Computed values

(V_S + O) near the interface of monolayer MoS₂ with an overlying amorphous Al₂O₃ film, 1.5 Å from interface 1, on the MoS₂ monolayer side
functional: HISS
remark: one site in one model; not checked against measurements
Eb(O) at constant q = 0 (vs. free O atom, Eb > 0 means bound): 6.67 eV
binding energy (positive if bound) relative to a free O atom, Fermi level at the VBM of monolayer MoS₂: 6.60 eV
O binding energy vs. the free atom, positive when bound, EF at the 1L-MoS₂ mid-gap: 6.67 eV
binding energy of O relative to the free atom (positive = bound), Fermi energy at the conduction band edge of monolayer MoS₂: 5.50 eV

Si dangling bond (backed by two Si and one O) with added O near the interface of HfSiO4 on Si(001), 0.6 Å deep in Si, interface 2, bottom Si(001)/HfSiO₄ interface
functional: HSE06
remark: one site in one model; the site was built around H, so may be tight; a lower structure may be missing; the passivant also bonds to other atoms; includes a wider rearrangement of the stack; not checked against measurements
energy required to remove O as a free atom with EF at the top of the Si valence band: 6.69 eV
dissociation energy to release a free O atom with the Fermi level at midgap of Si (positive if bound): 7.63 eV
Eb vs. free O atom (EF = EC of Si, positive if bound): 8.19 eV

(V_S + O) near the interface of monolayer MoS₂ with an overlying amorphous SiO₂ film, 1.5 Å from interface 1, on the MoS₂ monolayer side
functional: HISS
remark: one site in one model; a nearby site is lower; a lower state of another sort isn't counted; includes a wider rearrangement of the stack; not checked against measurements
binding energy of O relative to the free atom (positive = bound), Fermi energy at the conduction band edge of monolayer MoS₂: 5.63 eV

an N vacancy with added O near the interface of Si3N4 on the polar faces of GaN, 1.4 Å into the GaN from interface 1, the Ga face, (0001), of GaN against Si3N4
functional: HISS
remark: one site in one model; not checked against measurements
Eb(O) at constant q = +1 (vs. free O atom, Eb > 0 means bound): 8.08 eV
E_bind(O) (relative to the isolated atom, εF at the VBM of GaN, positive if exothermic): 6.36 eV
oxygen binding energy referenced to the isolated atom (Fermi energy at the center of the GaN bandgap, positive if favorable): 8.08 eV

an N vacancy with added O near the interface of Si3N4 on Si(001), 0.3 Å into the amorphous Si3N4 from interface 1
functional: r2SCAN
remark: one site in one model; the defect moves or rebonds away from this site; includes a wider rearrangement of the stack; its depth differs with its charge; not checked against measurements
dissociation energy to release a free O atom with the Fermi level at midgap of Si (positive if bound): 10.10 eV
Eb vs. free O atom (EF = EC of Si, positive if bound): 9.35 eV